[our DFT code (PBE-D4)] STF-type SiO2 at 360 K and 8 bar, Cl2 alone: negative of the adsorption enthalpy = 37.0 kJ mol⁻¹, barrier for diffusion through the framework = 2.62 RT, log10 of the Henry coefficient KH in mol/(kg bar) = 1.73
[HSE (33% exact exchange) defect energies in mass action] phosphorus-doped ZnTe containing 5 mol% CdTe, with a dopant concentration of 10^19.75 cm⁻³, grown at 1000 °C and anion share 0.2 (remark: in holes, at the solubility limit): log10 of the doping limit in cm⁻³ = 19.62
[r2SCAN] hexagonal ThIrP in P6_3/mmc: volumetric mass density = 12.62 g/cm³, energy relative to competing phases = 18 meV/atom, cohesive energy of the solid = 6.87 eV atom⁻¹, D(EF) = 0.44 per eV per atom
[PBE] strained H3C-Si(O)(O)-S-Si(O)-OH dimer (ε = +0.5%): strain and steric energy = 1.82 eV per dimer, ionisation energy I = 4.84 eV
[r2SCAN+rVV10] YCu2 in Imma: volumetric mass density = 6.88 g/cm³, energy relative to competing phases = -27 meV/atom, cohesive energy of the solid = 4.44 eV atom⁻¹, D(EF) = 0.62 per eV per atom
[our DFT code (PBEsol)] Si: silicon with 3 O and 1 Si added, structure 676b2c: energy relative to the initial configuration = 0.64 eV
[r2SCAN] monoclinic Be4P6N12S in Cm: G = 89 GPa, Young's modulus E = 224 GPa
[r2SCAN+rVV10] orthorhombic ScTiSb in Cmcm: volumetric mass density = 5.47 g/cm³, energy relative to competing phases = 34 meV/atom, cohesive energy of the solid = 4.77 eV atom⁻¹, D(EF) = 0.72 per eV per atom
[our DFT code (r2SCAN)] CuInSe2 with 30% CuGaSe2, doped with 10^19 cm⁻³ Na, grown at 580 °C with anion share 1 and copper share 0.2: acceptor ionization energy = 0.0393 eV
[r2SCAN] tetragonal cobalt distannide in I4/mcm, (110) surface, no spin: E_vac − EF = 4.46 eV
[r2SCAN+rVV10] orthorhombic Ba5W2O11 in Immm: magnetic moment = 0.00 Bohr magnetons per atom
[Quantum ESPRESSO (PBE, charged gate)] CCH|Ge1Si2|H at +1.5% strain with 11×10¹² electrons per cm²: electric-field-induced band gap shift = 101 meV
[r2SCAN+rVV10, averaged at 300 K] rhombohedral Mg2GaSbO6 in R3: avg. mh* = 3.43 m₀
[r2SCAN] orthorhombic CaYPtGe in Amm2, (001) surface: E_surf = 0.79 J m-2
[r2SCAN] tetragonal Pb4OF6 in P4_2/nmc: calculated electronic band gap = 3.22 eV
[our DFT code (r2SCAN)] GaAs with 40% GaP, doped with 10^17.9 cm⁻³ Be, grown at 600 °C with anion share 0.7 (remark: an upper limit): decimal logarithm of the compensation charge density in cm⁻³ = 12
[r2SCAN+rVV10] 1T-hafnium disulfide in P-3m1: E_form = -1.81 eV atom⁻¹
[r2SCAN] Ru: the Ru(0001) surface with 3 N and 2 H added, structure 7b60a3: energy relative to the initial configuration = -0.28 eV
[our DFT code (PBEsol)] layer of silicon 42 nm thick, doped with 4×10²⁰ cm⁻³ arsenic on a substrate with 1×10¹⁸ cm⁻³ boron and held at 1250 °C for 0.002 s with the interstitial concentration scaled by a factor of 4: sheet resistance = 132 Ω/sq, active doping level at the surface = 26.3 10¹⁹ cm⁻³
[PBE] B19 MoIr in Pmma: volumetric mass density = 15.99 g/cm³, cohesive energy of the solid = 7.16 eV atom⁻¹, D(EF) = 0.69 per eV per atom
[LDA] rhombohedral MgPd2Ga2Sn in R3m: magnetic moment = 0.00 Bohr magnetons per atom
[PBE] cubic protactinium in Fm-3m: E_form = -0.02 eV atom⁻¹
[our DFT code (LDA)] Zr on nitride planes Al·Al·Al·Al·Al·Al·Ga·Al·Al·Al·Al·Ga·Ga·Ga on GaN at +0.5% strain, In in channel plane 2 (remark: planes in order from the GaN): average ΦB = 1.42 eV, minimum nitride-plane buckling Δz_min = 0.53 angstrom, 2D electron gas depth = 3.38 angstrom, subband spacing = 0.821 eV
[r2SCAN] tetragonal TcAuAl2 in P4/mmm: magnetic moment = 0.00 Bohr magnetons per atom
[r2SCAN+rVV10] tetragonal Cs2PdI2Cl4 in I4/mmm: volumetric mass density = 4.43 g/cm³, energy relative to competing phases = -28 meV/atom, cohesive energy of the solid = 2.94 eV atom⁻¹
[r2SCAN] Ca2Pd2H in I4/mmm: volumetric mass density = 5.50 g/cm³, cohesive energy of the solid = 3.58 eV atom⁻¹, D(EF) = 0.289 per eV per atom
[PBEsol] Sb impurity in Ir at 800 °C and +0.9 GPa (remark: positive pressure is hydrostatic tension): solute-vacancy binding energy Eb = 0.683 eV, solute relaxation volume Ω_rel = 5.04 Å³, ν0 = 2.22 THz
[HSE (25% exact exchange in Si, 33% in Ge) defect energies in mass action] Si, doped with 10^19.7 cm⁻³ Ga, grown at 1200 °C: log10 of the hole concentration in cm⁻³ = 19.70, supersaturation expressed as a chemical potential difference = -0.201 eV
[r2SCAN] PrFe2Si2 in I4/mmm: E_form = -0.50 eV atom⁻¹
[r2SCAN+rVV10] KNb3O6(SeO3)2 in R-3m, (10-14) surface: ionisation potential from a semi-local functional = 7.82 eV, electron affinity Eea calculated with a semilocal XC functional = 4.44 eV
[r2SCAN] CrB-type calcium monosilicide: volumetric mass density = 2.39 g/cm³, cohesive energy of the solid = 3.99 eV atom⁻¹, D(EF) = 0.375 per eV per atom; vs observed: density = 2.39 g/cm³ (orthorhombic, 298 K)
[r2SCAN] TbBS3 in Pna21: compression modulus = 62 GPa